hexagonal Ta5N6 in P6_3/mcm, DFT-r2SCAN optimised crystal structure by r2SCAN + spin-orbit coupling -> ballistic conductance per area (across the (0001) plane) 0.460 ×10¹⁵ S/m², ballistic conductance per area (across the (10-10) plane) 0.343 ×10¹⁵ S/m², ballistic conductance per area (across the (11-20) plane) 0.340 ×10¹⁵ S/m², ballistic conductance per area (across the (10-11) plane) 0.380 ×10¹⁵ S/m²
freestanding (101)-oriented ZrO2 thin film 8 cation layers thick, cut from the ferroelectric orthorhombic Pca2_1 phase, polar along c, F⁻ addition (positive face) paired with O-to-F exchange (negative face), 2 of each per cell, in-plane area 37 Å² by r2SCAN+rVV10 (remark: not checked against measurements; includes the effect of the field from its faces' net charge) -> excess energy per surface area (mean of both faces, relative to the crystal and free HF and H2O at 0 K) 0.738 J/m², energy relative to the bulk monoclinic (P21/c) phase and free HF and H2O at 0 K 248.2 meV per cation, energy change from the bare film (per pair of charges put on the faces, taking up HF and giving off H2O, negative if favorable) -3.252 eV
Al3Ni in Pnma, jump of one host Al atom into a neighboring Al vacancy, 2.72 Å jump with fractional vector -0.34, 0.11, 0.27, from the 8d Al site to an equivalent one by r2SCAN + a wind-force scattering model (remark: this method missed its lab check; its sign is often wrong in transition metals) -> electron-wind coefficient K, the wind's effective charge times the resistivity (negative if pushed along the electron flow) (current along the jump) -116 μΩ cm, electron-wind coefficient K, the wind's effective charge times the resistivity (negative if pushed along the electron flow) (current along a) -132 μΩ cm, electron-wind coefficient K, the wind's effective charge times the resistivity (negative if pushed along the electron flow) (current along c) -101 μΩ cm
bare a-InGaZnO4, C atom (bonded to 3 H and N; C-N 1.48 Å) of intact adsorbed (3-dimethylaminopropyl)dimethylindium, surface coverage 0.86 nm⁻² by HSE06 ΔSCF on r2SCAN+rVV10 geometries (remark: not checked against measurements; one small patch, and a learned potential made the glass; partly dissociated, with a bond stretched by over 18%; at best metastable, as a reacted form is lower) -> core-level C 1s binding-energy shift (relative to C bonded to 3 H and N in gaseous InMe2(dmp)) 0.85 eV
gas-phase dissociative attachment (e + MoOCl(NH2) → NH2⁻ + MoOCl) by CCSD(T)//ωB97X-D3(BJ) (remark: not checked against measurements; some of this molecule's thresholds have a large triples correction; a ground state's spin is unsure) -> thermochemical threshold energy at 0 K 2.96 eV
the gas-phase reaction TaCl2(NH2)3 → TaCl(NH2)3 + Cl by a collision-limit estimate on ωB97M-V//PBE0-D3(BJ) (remark: not checked against measurements) -> log10 of an upper bound on the high-pressure rate constant in s⁻¹ (200 °C) -27.4, log10 of an upper bound on the high-pressure rate constant in s⁻¹ (300 °C) -19.5, log10 of an upper bound on the high-pressure rate constant in s⁻¹ (400 °C) -14.0
gaseous MoHF3⁻, quartet, anion of: trifluorohydridomolybdenum by ωB97X-D3(BJ) -> zero-point energy 0.286 eV, lowest harmonic wavenumber 79 cm-1, highest harmonic wavenumber 1773 cm-1
interstitially dissolved O at the (103)[010] symmetric tilt boundary in C11b WSi2, one impurity atom per 1.00 nm² by GGA-PBEsol (remark: not checked against measurements) -> segregation energy from an interstitial site in bulk WSi2 (negative if bound) (most stable site) -1.35 eV
oxygen adatom on a clean gold (111) surface, coverage of 0.86 nm⁻² by r2SCAN+rVV10 (remark: this method missed its lab check; the real surface's reconstruction is left out) -> adsorption energy (negative if bound) -3.14 eV, adsorption energy (against half a free O2 molecule) -0.31 eV
Pca2₁ HfO2 with 6.25% Y on cation sites and compensating vacancies on 1.56% of O sites, dopants filling adjacent cation planes perpendicular to the b axis in turn, mechanically free Hf30Y2O63 cell, single-domain switching by way of Pbcm, oxygen traversing the cation layers by HSE06 on r2SCAN+rVV10 geometries -> calculated band gap (at the transition state) 4.68 eV
hexagonal BN, Er on B's site, with the pure elements as reservoirs by rev-vdW-DF2 with HSE06 band edges (remark: not converged with the cell's size; the guest's 4f shell is frozen; not checked against measurements) -> formation energy with Fermi level in mid gap 3.45 eV, most stable charge with Fermi level in mid gap 0.00 e
gaseous TaCl(NH2), name: amidochlorotantalum by CCSD(T)//ωB97X-D3(BJ) (remark: not checked against measurements; a ground state's spin is unsure) -> vertical ionization energy 7.36 eV, adiabatic ionization energy 7.22 eV, vertical electron affinity 0.81 eV, adiabatic electron affinity 0.97 eV, anion vertical detachment energy 1.26 eV
fluorite-type ScH2 in Fm-3m, r2SCAN structure by HSE06 + Boltzmann transport with a constant mean free path (remark: the same calculation in r2SCAN missed its lab check) -> ordinary weak-field Hall coefficient at 295 K (negative if electron-like) 0.135 ×10⁻¹⁰ m³/C
the reaction CHCN* → CH* + CN* on W(110) by rev-vdW-DF2 -> C-C distance in the transition state (breaking bond) 1.94 Å, magnitude of the transition state's imaginary frequency (rigid slab) 376 cm-1, net Bader charge on the adsorbate in the transition state -2.08 e, zero-point correction to the forward barrier -0.05 eV
bare W(110) vs. amorphous Si3N4, NH2 and NH densities 4.3 and 4.3 nm⁻², initial uptake of WCl5 after the inhibitor (dimethylamino)trimethylsilane (100 Pa; a layer with a one-molecule gap in each cell wherever it stays), precursor partial pressure 10 Pa by transition-state theory on rev-vdW-DF2//r2SCAN+rVV10 (no better than guessing on published processes) (remark: this method missed its lab check on sticking probabilities; first steps on ideal surfaces, not a film's selectivity; one patch of a glass that a learned potential made; the slab has a lower form; this approach missed its lab check on selectivity; uptake on W(110) may be too high) -> log10 of the uptake rate on W(110) over that on Si3N4 (250 °C) 0.0, log10 of the uptake rate on W(110) over that on Si3N4 (400 °C) 0.0, log10 of the uptake rate on W(110) over that on Si3N4 (550 °C) 0.0
dissociation of adsorbed CH3CH2CH2CH3 into adsorbed CH3CH2CH2CH2 and adsorbed H on the Ru/Si-terminated (110) surface of CsCl-type RuSi by optB88-vdW//rev-vdW-DF2 (remark: not checked against measurements) -> reaction energy (each species adsorbed separately) 0.59 eV
a-InGaZnO (In:Ga:Zn = 2:1:1), In atom (bonded to 6 O; 3.91 Å from the defect) at an O vacancy holding one H (charge -1; as H on metal; the missing O was bonded to 2 In and 1 Ga; nearest metals In at 1.9 Å, Ga at 2.1 Å, In at 2.3 Å, Zn at 2.7 Å and Zn at 3.2 Å) by HSE06 on r2SCAN geometries (remark: such values missed their lab check, which had only other elements; a learned potential made the glass; it may ionize in a larger cell; metals trap two of the electrons, and in HSE06 such forms are almost never as stable as charge +1) -> quadrupole coupling C_Q of ¹¹⁵In -207 MHz
gaseous WOBr⁺, cation of: bromooxotungsten by ωB97M-V//ωB97X-D3(BJ) -> ground-state spin multiplicity 3
tetragonal Ru2Al3 in I4/mmm, N interstitial (N_i) by r2SCAN + defect scattering theory (remark: not checked against measurements) -> residual resistivity in the dilute limit (averaged over directions) 40.4 μΩ cm per at.%, residual resistivity in the dilute limit (along a) 21.0 μΩ cm per at.%, residual resistivity in the dilute limit (along c) 79.2 μΩ cm per at.%
w-AlN, C substitutional on Al (C_Al), charge state -1, off-center C, free-carrier scattering neglected, defect concentration 1×10²⁰ cm⁻³, directionally averaged by PBEsol (partly with r2SCAN force constants) + T-matrix and Boltzmann transport (remark: the same calculation in r2SCAN missed its lab check on dopants that give free carriers; the defect's scattering is probably a little low) -> lattice thermal conductivity at 300 K (free paths limited by boundaries to 20 nm) 26.3 W/(m K), lattice thermal conductivity at 300 K (free paths limited by boundaries to 100 nm) 53.9 W/(m K), lattice thermal conductivity at 300 K (free paths limited by boundaries to 1000 nm) 98.7 W/(m K)
diamond-cubic Ge, Na interstitial (Na_i), charge state +1, free-carrier scattering neglected, defect concentration 1 × 10²⁰ cm⁻³, T = 300 K, RTA by r2SCAN + T-matrix and Boltzmann transport (remark: this method missed its lab check on dopants that give free carriers) -> phonon frequency (below which 50% of the heat is carried) 1.3 THz, phonon mean free path (below which 50% of the heat is carried) 600 nm
bare Cu2O(111) surface, ordered monolayer of the carboxylic acid C13H23F3O2 (R-COOH → RCOO* + H*, R = 12,12,12-trifluorododecyl, H* on a surface anion), packing density 2.15 molecules/nm², 2 per supercell by rev-vdW-DF2 (remark: this kind of calculation missed its lab check; a non-stoichiometric surface may be more stable; protons moved, so the layer isn't quite the equation's product; includes a rearrangement of the surface) -> monolayer thickness (from the uncoated surface's top atom to the molecules', not counting H) 9.7 Å
the reaction AlI* → Al* + I* on Al-terminated γ-TiAl(110) by RPBE//rev-vdW-DF2 (remark: this method puts whole depositions too far uphill) -> reaction energy (each species adsorbed separately) 0.85 eV
Mg substituting for Co at the Σ11 (113)[1-10] symmetric tilt grain boundary in fluorite CoSi2, 2.13 solute atoms per nm² by PBEsol + Landauer transport (remark: the same calculation in r2SCAN missed its lab check on pure metals' clean boundaries; may not be converged) -> specific resistance added to the clean boundary's -0.26 fΩ m², specific resistance 1.61 fΩ m², mean electron reflection probability 56.6 %, Landauer conductance per area 0.3511 ×10¹⁵ S/m²